Calculated properties

| Crystal | Space group | Case | Functional | Largest shift of a host atom [Å] |
|---|---|---|---|---|
| Cu₂InGaO₄ | No. 187 | neutral O interstitial (Oᵢ), periodic cell with 48 atoms | PBE | 0.192 |
| Al₃InSb₄ | No. 215 | neutral O at an interstitial site (Oᵢ), periodic cell with 32 atoms | PBEsol | 0.572 |
| Ti₃NbAl₂C₂ | No. 156 | neutral Nb interstitial (Nbᵢ), periodic cell with 32 atoms | PBE | 3.336 |
| HfZrTi₂O₈ | No. 82 | neutral Cu at an interstitial site (Cuᵢ), periodic cell with 24 atoms | PBEsol | 0.295 |
| B2 CoAl | Pm-3m | neutral O interstitial, 32-atom cell | PBEsol | 0.399 |
| NbMoN2 | P-6m2 | neutral C interstitial, 36-atom cell | PBE | 0.630 |
| CuAu-ordered CuInSe₂ | - | neutral Se interstitial (Seᵢ), periodic cell with 32 atoms | PBEsol | 1.298 |
| ScSb₃Se₄Te₂ | No. 8 | neutral Sb interstitial (Sbᵢ), periodic cell with 30 atoms | PBE+D3(BJ) | 0.363 |